Simulation summary

HSE06 on r2SCAN geometries predicts that an In atom (bonded to 6 O at 2.13 to 2.35 Å) in amorphous InGaZnO4 cooled from the melt at 270 K/ps (defect-free, melt-quenched sample 5) (remark: such values missed their lab check, which had only other elements; a learned potential made the glass; the sign means little, as η is near 1) has a C_Q(¹¹⁵In) of -99 MHz.
PBEsol ΔSCF on r2SCAN+rVV10 geometries gives a Cl atom (in C2H5Cl3Ta; bonded to Ta; accepting an H bond from O; one of 3 alike) of the adsorbed product of the step O-TaCl4* + BEt3 → O-TaEtCl3* + BEt2Cl (earlier: TaCl5 binds at O-H and loses Cl as HCl) on SiO2(101) (α-cristobalite, single SiOH: 4.9 nm⁻²) (coverage = 0.61/nm2) (remark: not checked against measurements; the product may have lower forms) a Cl 2p3/2 BE shift (ref. average of the inequivalent Ta-bonded Cl atoms in TaCl5 gas) of -1.03 eV.